{"compound": "MoS2", "system": "atomically thin sheet, biaxial in-plane strain ε = -0.8%", "method": "HSE06@PBE", "computed smallest direct gap [eV]": 2.449}
{"compound": "Cu2O", "space_group": "Pn-3m", "system": "+3% uniaxial strain along [111], other dimensions held", "lab value": "unstrained Cu2O (Pn-3m): band gap = 2.17 eV (300 K, direct)", "method": "DFT-PBEsol", "computed smallest direct gap [eV]": 0.435}